Relaxed structures from a DFT study of Hf(HN(CH3)2)(N(CH3)2)Cp(NH) adsorbed on Hf/N-terminated HfN(100)

They can include metastable forms and reference structures, such as a clean host or a free molecule. Learned potentials proposed many of the starting structures, and made any amorphous part.

A slab (C9H19Hf61N63), relaxed in rev-vdW-DF2 with the first 60 atoms held:
152
Lattice="13.205 0 0 -6.2141 11.6514 0 0 0 27.5" pbc="T T F"
N 0.01 0 6
Hf 8.166 0.388 6
N 3.117 0.777 6
Hf 11.273 1.165 6
N 6.224 1.554 6
Hf 1.175 1.942 6
N 9.331 2.33 6
Hf 4.282 2.719 6
N -0.767 3.107 6
Hf 7.389 3.495 6
N 2.34 3.884 6
Hf 10.496 4.272 6
N 5.447 4.661 6
Hf 0.398 5.049 6
N 8.554 5.437 6
Hf 3.505 5.826 6
N -1.544 6.214 6
Hf 6.613 6.603 6
N 1.563 6.991 6
Hf -3.485 7.379 6
N 4.671 7.768 6
Hf -0.378 8.156 6
N 7.778 8.544 6
Hf 2.729 8.933 6
N -2.32 9.321 6
Hf 5.836 9.71 6
N 0.787 10.098 6
Hf -4.262 10.486 6
N 3.894 10.875 6
Hf -1.155 11.263 6
Hf 0.01 0 8.265
N 8.166 0.388 8.265
Hf 3.117 0.777 8.265
N 11.273 1.165 8.265
Hf 6.224 1.554 8.265
N 1.175 1.942 8.265
Hf 9.331 2.33 8.265
N 4.282 2.719 8.265
Hf -0.767 3.107 8.265
N 7.389 3.495 8.265
Hf 2.34 3.884 8.265
N 10.496 4.272 8.265
Hf 5.447 4.661 8.265
N 0.398 5.049 8.265
Hf 8.554 5.437 8.265
N 3.505 5.826 8.265
Hf -1.544 6.214 8.265
N 6.613 6.603 8.265
Hf 1.563 6.991 8.265
N -3.485 7.379 8.265
Hf 4.671 7.768 8.265
N -0.378 8.156 8.265
Hf 7.778 8.544 8.265
N 2.729 8.933 8.265
Hf -2.32 9.321 8.265
N 5.836 9.71 8.265
Hf 0.787 10.098 8.265
N -4.262 10.486 8.265
Hf 3.894 10.875 8.265
N -1.155 11.263 8.265
Hf 11.252 1.159 10.519
Hf 1.177 1.938 10.532
Hf 4.292 2.708 10.522
Hf 7.398 3.465 10.523
Hf 10.486 4.251 10.521
Hf 0.398 5.046 10.522
Hf 3.505 5.822 10.527
Hf 6.615 6.602 10.527
Hf -3.485 7.381 10.523
Hf -0.368 8.174 10.533
Hf 2.721 8.955 10.509
Hf 5.825 9.716 10.535
Hf -4.261 10.482 10.53
Hf -1.132 11.267 10.534
N 0.002 0.001 10.579
Hf 8.17 0.398 10.587
N 3.125 0.771 10.558
N 6.226 1.55 10.572
N 9.332 2.325 10.583
N -0.772 3.099 10.567
N 2.344 3.878 10.558
N 5.456 4.651 10.56
N 8.554 5.428 10.568
N -1.545 6.211 10.574
N 1.567 6.999 10.562
N 4.662 7.772 10.562
N 7.774 8.545 10.562
N -2.312 9.325 10.571
N 0.795 10.113 10.61
N 3.887 10.882 10.619
Hf 3.102 0.772 12.708
Hf -0.742 3.107 12.71
Hf 2.339 3.88 12.708
Hf 5.437 4.671 12.7
Hf 8.548 5.457 12.708
Hf -1.536 6.215 12.716
Hf 1.569 6.958 12.705
Hf 4.683 7.739 12.702
Hf 7.775 8.54 12.718
N 2.733 8.901 12.721
Hf -2.334 9.313 12.717
Hf -6.19 11.646 12.721
N 11.296 1.157 12.78
Hf 6.189 1.561 12.844
N 4.272 2.721 12.812
N 7.378 3.515 12.773
N 10.51 4.288 12.816
N -1.161 11.252 12.811
N 8.164 0.418 12.93
N 1.173 1.935 12.868
Hf 9.364 2.372 12.943
N 0.397 5.044 12.857
N 3.504 5.816 12.864
N 6.615 6.595 12.865
N -3.482 7.377 12.854
N -0.377 8.143 12.853
N 5.837 9.699 12.861
Hf 0.776 10.068 12.869
N -4.261 10.479 12.867
Hf 3.907 10.849 12.868
H 3.832 9.525 14.809
H 1.352 8.889 14.868
N 9.3 2.255 15.023
N 6.077 1.573 15.157
H 5.01 3.422 15.213
C 3.125 10.265 15.24
Hf 8.175 0.598 15.345
H 3.968 1.229 15.277
H 6.806 3.557 15.317
C 1.635 9.893 15.258
H -1.219 11.408 15.339
H 9.788 2.948 15.596
C 5.936 2.959 15.628
C 4.933 0.805 15.657
C 1.18 10.218 16.619
C 3.426 10.771 16.59
H 5.821 3.031 16.728
H 4.854 0.835 16.761
H 4.415 11.072 16.932
H 0.172 10.052 16.994
H 7.941 2.729 17.057
H 10.226 2.178 17.447
C 2.271 10.649 17.385
N 8.137 1.864 17.572
H 6.126 1.514 18.15
C 9.455 2.036 18.213
H 2.208 10.936 18.433
C 7.102 1.7 18.609
H 9.701 1.13 18.783
H 9.461 2.893 18.909
H 7.35 0.837 19.239
H 7.032 2.589 19.263

A slab (C9H19Hf61N63), relaxed in rev-vdW-DF2 with the first 60 atoms held:
152
Lattice="13.205 0 0 -6.2141 11.6514 0 0 0 27.5" pbc="T T F"
N 0.01 0 6
Hf 8.166 0.388 6
N 3.117 0.777 6
Hf 11.273 1.165 6
N 6.224 1.554 6
Hf 1.175 1.942 6
N 9.331 2.33 6
Hf 4.282 2.719 6
N -0.767 3.107 6
Hf 7.389 3.495 6
N 2.34 3.884 6
Hf 10.496 4.272 6
N 5.447 4.661 6
Hf 0.398 5.049 6
N 8.554 5.437 6
Hf 3.505 5.826 6
N -1.544 6.214 6
Hf 6.613 6.603 6
N 1.563 6.991 6
Hf -3.485 7.379 6
N 4.671 7.768 6
Hf -0.378 8.156 6
N 7.778 8.544 6
Hf 2.729 8.933 6
N -2.32 9.321 6
Hf 5.836 9.71 6
N 0.787 10.098 6
Hf -4.262 10.486 6
N 3.894 10.875 6
Hf -1.155 11.263 6
Hf 0.01 0 8.265
N 8.166 0.388 8.265
Hf 3.117 0.777 8.265
N 11.273 1.165 8.265
Hf 6.224 1.554 8.265
N 1.175 1.942 8.265
Hf 9.331 2.33 8.265
N 4.282 2.719 8.265
Hf -0.767 3.107 8.265
N 7.389 3.495 8.265
Hf 2.34 3.884 8.265
N 10.496 4.272 8.265
Hf 5.447 4.661 8.265
N 0.398 5.049 8.265
Hf 8.554 5.437 8.265
N 3.505 5.826 8.265
Hf -1.544 6.214 8.265
N 6.613 6.603 8.265
Hf 1.563 6.991 8.265
N -3.485 7.379 8.265
Hf 4.671 7.768 8.265
N -0.378 8.156 8.265
Hf 7.778 8.544 8.265
N 2.729 8.933 8.265
Hf -2.32 9.321 8.265
N 5.836 9.71 8.265
Hf 0.787 10.098 8.265
N -4.262 10.486 8.265
Hf 3.894 10.875 8.265
N -1.155 11.263 8.265
Hf 8.162 0.385 10.536
Hf 11.272 1.158 10.528
Hf 1.19 1.95 10.524
Hf 7.372 3.496 10.516
Hf 10.497 4.271 10.526
Hf 0.412 5.035 10.532
Hf 3.514 5.795 10.521
Hf 6.601 6.578 10.529
Hf -3.484 7.378 10.524
Hf -0.382 8.152 10.527
Hf 2.731 8.931 10.531
Hf 5.836 9.708 10.525
Hf -4.256 10.491 10.53
Hf -1.154 11.268 10.524
N 0.016 0.003 10.567
N 3.125 0.789 10.593
N 6.217 1.562 10.591
N 9.325 2.331 10.575
N -0.764 3.102 10.562
N 2.332 3.888 10.557
N 5.456 4.666 10.567
N 8.55 5.432 10.573
N -1.538 6.208 10.568
N 1.571 6.98 10.573
N 4.667 7.755 10.57
N 7.773 8.537 10.571
N -2.319 9.323 10.562
N 0.784 10.094 10.562
N 3.894 10.871 10.564
Hf 4.282 2.742 10.66
Hf 9.347 2.325 12.716
Hf -0.78 3.098 12.708
Hf 8.573 5.436 12.716
Hf -1.547 6.21 12.718
Hf 1.556 6.997 12.71
Hf 4.669 7.781 12.71
Hf 7.788 8.546 12.713
Hf -2.312 9.299 12.714
Hf 0.792 10.075 12.713
Hf 3.891 10.868 12.722
Hf 6.985 11.641 12.715
Hf 3.097 0.721 12.772
Hf 6.262 1.508 12.77
N 1.149 1.924 12.796
N 7.426 3.487 12.776
N 0.379 5.052 12.829
N 3.495 5.842 12.783
N 6.628 6.621 12.817
N -1.149 11.232 12.828
N 8.172 0.378 12.873
N 11.275 1.155 12.863
N 4.285 2.733 12.89
Hf 2.31 3.875 12.857
N 10.495 4.266 12.862
N -3.487 7.373 12.858
N -0.378 8.143 12.862
N 2.732 8.921 12.867
N 5.838 9.7 12.858
N -4.262 10.475 12.868
Hf 5.467 4.684 12.958
N 5.372 4.471 15.029
Hf 4.294 2.781 15.1
N 2.289 3.814 15.164
H 1.144 2.036 15.373
H 3.132 5.743 15.393
H 6.518 0.487 15.509
H 0.187 3.554 15.453
H 1.337 5.673 15.594
H 6.581 7.918 15.573
C 1.156 3.074 15.733
H 5.942 4.951 15.741
H -2.256 11.279 15.721
C 2.299 5.149 15.788
H 4.967 7.32 16.03
C 5.719 0.987 16.058
C 4.375 0.511 16.202
C 5.955 7.614 16.427
H 1.192 3.071 16.84
C 5.872 2.114 16.92
H 2.411 5.08 16.89
H 6.776 2.706 17.032
C 3.714 1.355 17.128
N 6.557 6.468 17.095
H 5.807 8.495 17.087
H 7.532 6.671 17.323
H 2.678 1.259 17.444
C 4.634 2.344 17.575
H 4.826 5.722 18.003
H 4.424 3.139 18.286
C 5.829 6.072 18.295
H 6.349 5.239 18.788
H 5.701 6.895 19.029

A slab (C9H19Hf61N63), relaxed in rev-vdW-DF2 with the first 60 atoms held:
152
Lattice="13.205 0 0 -6.2141 11.6514 0 0 0 27.5" pbc="T T F"
N 0.01 0 6
Hf 8.166 0.388 6
N 3.117 0.777 6
Hf 11.273 1.165 6
N 6.224 1.554 6
Hf 1.175 1.942 6
N 9.331 2.33 6
Hf 4.282 2.719 6
N -0.767 3.107 6
Hf 7.389 3.495 6
N 2.34 3.884 6
Hf 10.496 4.272 6
N 5.447 4.661 6
Hf 0.398 5.049 6
N 8.554 5.437 6
Hf 3.505 5.826 6
N -1.544 6.214 6
Hf 6.613 6.603 6
N 1.563 6.991 6
Hf -3.485 7.379 6
N 4.671 7.768 6
Hf -0.378 8.156 6
N 7.778 8.544 6
Hf 2.729 8.933 6
N -2.32 9.321 6
Hf 5.836 9.71 6
N 0.787 10.098 6
Hf -4.262 10.486 6
N 3.894 10.875 6
Hf -1.155 11.263 6
Hf 0.01 0 8.265
N 8.166 0.388 8.265
Hf 3.117 0.777 8.265
N 11.273 1.165 8.265
Hf 6.224 1.554 8.265
N 1.175 1.942 8.265
Hf 9.331 2.33 8.265
N 4.282 2.719 8.265
Hf -0.767 3.107 8.265
N 7.389 3.495 8.265
Hf 2.34 3.884 8.265
N 10.496 4.272 8.265
Hf 5.447 4.661 8.265
N 0.398 5.049 8.265
Hf 8.554 5.437 8.265
N 3.505 5.826 8.265
Hf -1.544 6.214 8.265
N 6.613 6.603 8.265
Hf 1.563 6.991 8.265
N -3.485 7.379 8.265
Hf 4.671 7.768 8.265
N -0.378 8.156 8.265
Hf 7.778 8.544 8.265
N 2.729 8.933 8.265
Hf -2.32 9.321 8.265
N 5.836 9.71 8.265
Hf 0.787 10.098 8.265
N -4.262 10.486 8.265
Hf 3.894 10.875 8.265
N -1.155 11.263 8.265
Hf 8.164 0.387 10.528
Hf 11.27 1.164 10.531
Hf 1.173 1.944 10.528
Hf 4.283 2.717 10.527
Hf 7.388 3.502 10.533
Hf 10.501 4.291 10.52
Hf 0.374 5.057 10.529
Hf 3.504 5.823 10.524
Hf 6.616 6.605 10.522
Hf -0.409 8.146 10.523
Hf 2.726 8.934 10.529
Hf 5.835 9.706 10.533
Hf -4.256 10.472 10.522
Hf -1.168 11.246 10.534
N 3.113 0.772 10.563
N 6.222 1.546 10.571
N 9.331 2.339 10.573
N -0.773 3.11 10.555
N 2.332 3.887 10.566
N 5.447 4.663 10.558
N 8.564 5.448 10.588
N -1.536 6.205 10.573
N 1.552 6.991 10.578
N 4.668 7.765 10.564
N 7.789 8.539 10.593
N -2.318 9.326 10.557
N 0.776 10.087 10.573
N 3.891 10.875 10.564
N -6.201 11.647 10.566
Hf -3.463 7.382 10.658
Hf -0.001 0.011 12.71
Hf 3.11 0.792 12.711
Hf 6.219 1.56 12.718
Hf 9.326 2.311 12.716
Hf -0.767 3.09 12.709
Hf 2.345 3.88 12.709
Hf 5.424 4.658 12.71
Hf 1.577 6.992 12.716
Hf 4.651 7.762 12.715
Hf 0.797 10.105 12.714
Hf 3.89 10.867 12.722
N 10.486 4.237 12.775
N 0.416 5.033 12.822
Hf 8.507 5.402 12.767
N 6.581 6.599 12.825
N -0.363 8.164 12.786
Hf 7.718 8.567 12.773
N -4.278 10.514 12.793
N -1.15 11.282 12.829
N 8.157 0.386 12.856
N 11.263 1.164 12.863
N 1.17 1.942 12.862
N 4.28 2.716 12.86
N 7.381 3.49 12.871
N 3.495 5.822 12.859
N -3.473 7.38 12.884
N 2.717 8.932 12.865
Hf -2.329 9.35 12.857
N 5.821 9.711 12.874
Hf -1.52 6.192 12.969
N -1.771 6.258 15.035
Hf -3.446 7.382 15.092
H 0.272 3.648 15.242
N -2.388 9.371 15.164
H -1.217 2.618 15.271
H -0.473 8.497 15.417
H -4.158 10.53 15.368
H -2.631 11.477 15.443
H 7.386 5.234 15.452
H -0.513 10.298 15.586
C -3.119 10.513 15.727
H -1.478 5.601 15.769
H 6.63 7.818 15.753
C -1.054 9.347 15.793
C -0.362 2.999 15.871
C 7.922 5.995 16.022
H 0.236 2.109 16.162
C 7.502 7.352 16.208
H -3.121 10.483 16.835
H 9.614 4.847 16.941
C 9.048 5.771 16.868
H -1.132 9.253 16.895
N -0.889 3.77 16.985
C 8.379 7.95 17.148
H 10.619 2.598 17.363
H -0.118 4.21 17.492
H 8.326 8.979 17.498
C 9.333 6.977 17.558
C 11.514 2.96 17.895
H 12.049 2.071 18.288
H -3.058 7.135 18.262
H 11.178 3.571 18.744
